Calculations on TiPd2 (I4/mmm) (+3% uniaxial strain along [100], other dimensions held) with HSE yield a lowest ω_opt(Γ) (< 0 if imaginary) of 126.1 cm-1.